First-principles data

HSE06 predicts that a gallium dopant on an aluminum site neighboring an aluminum monovacancy (Ga_Al–V_Al) in w-AlN (spin magnetic moments of 2 and 3 μB in charge states +1 and 0, respectively) (remark: may be a broken-symmetry spin state; such barriers missed their lab check, and real ones can be far lower) has a classical hole capture barrier at charge 0 from the configuration coordinate diagram of 0.18 eV and a hole capture barrier from Marcus theory (initial charge state 0) of 0.18 eV.
r2SCAN gives S on N's site next to a vacancy of N in wurtzite GaN (P63mc) (net spin 0 μB at charge +2 and 1 μB at charge +1) (remark: the pair isn't bound at some charges; such barriers missed their lab check, and real ones can be far lower) a classical electron capture barrier at charge +2 from the configuration coordinate diagram of 0.00 eV, a nonradiative electron capture barrier in the Marcus approximation, charge state +2 before capture of 0.00 eV, a classical hole capture barrier at charge +1 from the configuration coordinate diagram of 0.44 eV and a hole capture barrier from Marcus theory (initial charge state +1) of 0.42 eV.
r2SCAN gives a vacancy of S in 2H-MoS2 (P63/mmc) (net spin 0 μB at charge 0 and 1 μB at charge -1) (remark: may be a broken-symmetry spin state; from an extrapolated curve; such barriers missed their lab check, and real ones can be far lower) a classical electron capture barrier at charge 0 from the configuration coordinate diagram of 0.26 eV.
DD-r2SCAN gives a magnesium dopant on a hafnium site neighboring an oxygen monovacancy (Mg_Hf–V_O) in HfZrO4 (Pc) (O site, CN = 2 Hf + 1 Zr, ⟨d⟩ = 2.11 Å, M = 1 μB (q = -1) and 0 μB (q = -2), metastable geometry for q = -2) (remark: such barriers missed their lab check, and real ones can be far lower) a classical electron capture barrier at charge -1 from the configuration coordinate diagram of 0.02 eV and a nonradiative electron capture barrier in the Marcus approximation, charge state -1 before capture of 0.01 eV.
HSE06 gives a vanadium dopant on a lanthanum site in A-type La2O3 (spin magnetic moments of 1 and 2 μB in charge states +1 and 0, respectively) (remark: the host also self-traps holes; from an extrapolated curve; such barriers missed their lab check, and real ones can be far lower) a classical hole capture barrier at charge 0 from the configuration coordinate diagram of 0.47 eV.
HISS predicts that an osmium dopant on a titanium site (Os_Ti) in rutile TiO2 (P42/mnm) (spin magnetic moments of 1 and 2 μB in charge states +3 and +2, respectively) (remark: depends on the cell's size; the host also self-traps holes; such barriers missed their lab check, and real ones can be far lower) has a classical hole capture barrier at charge +2 from the configuration coordinate diagram of 0.05 eV and a hole capture barrier from Marcus theory (initial charge state +2) of 0.05 eV.
HISS gives Co on Hf's site in HfSiO4 (I41/amd) (net spin 5 μB at charge 0 and 4 μB at charge -1) (remark: the carrier moves to other atoms on the way, and a lower barrier may exist; such barriers missed their lab check, and real ones can be far lower) a classical hole capture barrier at charge -1 from the configuration coordinate diagram of 0.02 eV and a hole capture barrier from Marcus theory (initial charge state -1) of 0.00 eV.
HISS gives a mercury dopant on an aluminum site (Hg_Al) in alpha-Al2O3 (R-3c) (spin magnetic moments of 2 and 1 μB in charge states +1 and 0, respectively) (remark: such barriers missed their lab check, and real ones can be far lower) a classical hole capture barrier at charge 0 from the configuration coordinate diagram of 0.24 eV and a hole capture barrier from Marcus theory (initial charge state 0) of 0.17 eV.
HSE06 gives a gallium monovacancy (V_Ga) in cubic GaP (spin magnetic moments of 2 and 1 μB in charge states -1 and -2, respectively) (remark: the carrier changes its orbital on the way; from an extrapolated curve; such barriers missed their lab check, and real ones can be far lower) a classical hole capture barrier at charge -2 from the configuration coordinate diagram of 0.91 eV.
DD-r2SCAN predicts that a zinc dopant on a germanium site (Zn_Ge) in argutite (GeO2) (spin magnetic moments of 1 and 0 μB in charge states -1 and -2, respectively) (remark: such barriers missed their lab check, and real ones can be far lower) has a classical electron capture barrier at charge -1 from the configuration coordinate diagram of 2.08 eV, a classical hole capture barrier at charge -2 from the configuration coordinate diagram of 0.21 eV and a hole capture barrier from Marcus theory (initial charge state -2) of 0.16 eV.
r2SCAN gives yttrium at a substitutional site (Y_C) in cubic diamond (C) (spin magnetic moments of 1 and 0 μB in charge states +2 and +1, respectively) (remark: may be a broken-symmetry spin state; the spin is unsure; one charge would lose its carrier to a band; such barriers missed their lab check, and real ones can be far lower) a classical hole capture barrier at charge +1 from the configuration coordinate diagram of 0.21 eV and a hole capture barrier from Marcus theory (initial charge state +1) of 0.21 eV.
HISS gives the nitrogen interstitial (N_i) in monoclinic ZrO2 (net magnetization 1 μB (q = 0), 0 μB (q = -1), metastable geometry for q = 0) (remark: one charge is never the lowest (negative U); the host also self-traps holes; such barriers missed their lab check, and real ones can be far lower) a classical hole capture barrier at charge -1 from the configuration coordinate diagram of 0.42 eV and a hole capture barrier from Marcus theory (initial charge state -1) of 0.31 eV.
HSE06 gives Ti on Hf's site next to interstitial H in monoclinic HfO2 (P21/c) (net spin 1 μB at charge 0 and 0 μB at charge -1, in a metastable form at charge 0) (remark: one charge is never the lowest (negative U); a lower electronic state was found; one vibration describes it poorly; such barriers missed their lab check, and real ones can be far lower) a classical electron capture barrier at charge 0 from the configuration coordinate diagram of 0.86 eV and a nonradiative electron capture barrier in the Marcus approximation, charge state 0 before capture of 0.18 eV.
r2SCAN predicts that a zirconium monovacancy (V_Zr) in zircon-type ZrSiO4 (spin magnetic moments of 1 and 0 μB in charge states +1 and 0, respectively) (remark: the spin is unsure; from an extrapolated curve; such barriers missed their lab check, and real ones can be far lower) has a classical hole capture barrier at charge 0 from the configuration coordinate diagram of 0.04 eV and a hole capture barrier from Marcus theory (initial charge state 0) of 0.08 eV.
r2SCAN gives a nitrogen dopant on an oxygen site neighboring the hydrogen interstitial (N_O–H_i) in c-In2O3 (net magnetization 0 μB (q = +2), 1 μB (q = +1), metastable geometry for q = +2) (remark: one charge is never the lowest (negative U); one vibration describes it poorly; the host also self-traps holes; such barriers missed their lab check, and real ones can be far lower) a classical hole capture barrier at charge +1 from the configuration coordinate diagram of 0.65 eV.
HISS predicts that a beryllium dopant on a silicon site neighboring a chlorine dopant on a carbon site (Be_Si–Cl_C) in 4H-SiC (C on h and Si on k, m = 0 μB at charge +1, m = 1 μB at charge 0, q = +1 in a metastable configuration) (remark: the carrier moves to other atoms on the way, and a lower barrier may exist; such barriers missed their lab check, and real ones can be far lower) has a classical electron capture barrier at charge +1 from the configuration coordinate diagram of 0.08 eV and a nonradiative electron capture barrier in the Marcus approximation, charge state +1 before capture of 0.00 eV.